crystal; symmetry; method; lattice constant a [Å]; lattice constant c [Å]; density [g/cm³]; mean distance to the nearest neighbour [Å]
LaAuAgGe2; I-4m2; r2SCAN meta-GGA; 4.398; 10.79; 9.378; 2.709